Computed values

With HSE06 on r²SCAN geometries, we obtain for an O atom (bonded to 1 In, 1 Ga and 1 Zn; 2.34 Å from the defect) at interstitial H (charge -1; as a hydroxyl; nearest metals Zn at 2.3 Å, In at 2.6 Å, In at 2.7 Å, In at 2.8 Å and Ga at 2.9 Å) in underdense amorphous InGaZnO₄ of density 4.75 g/cm³ (remark: such values missed their lab check; a learned potential made the glass; metals trap two of the electrons, and in HSE06 such forms are almost never as stable as charge +1; includes a lasting rearrangement of the glass) a ¹⁷O QCC (C_Q) of 3.97 MHz.